DFT results

At the r2SCAN level, the (0001) facet of Ti8C5 (space group R-3m, No. 166) (top layer C, then 4 Ti) shows a work function of 4.86 eV.

At the r2SCAN level, a neutral Fe monovacancy (V_Fe) in Fe11Si5 (space group Pm-3m, No. 221) (site 3c at 0 0.5 0.5, Fe-rich) shows a formation energy of 0.38 eV.

At the r2SCAN level, a randomly mixed alloy of Gd1.5Y0.5O3 (space group Ia-3, No. 206) shows a mean sizes of spin moments in atomic spheres (Gd) of 6.85 μB.

According to HSE06, a randomly mixed alloy of Sn0.889Ge0.111 (space group Fd-3m, No. 227) has a calculated band gap of 0.00 eV.